With BLYP, we obtain for Si2C (I41/amd) an electronic DOS in a window of about ±0.2 eV centered on the Fermi energy of 0.149 states/eV per atom.